{"compound": "L12-ordered Fe3Pt(111) surface", "system": "8.5 Å thick", "method": "PW91", "computed electronic band gap [eV]": 0.0}
{"compound": "zinc-blende AlP(110) surface", "system": "9.7 Å thick", "method": "PBE", "E_vac − E_CBM [eV]": 4.7}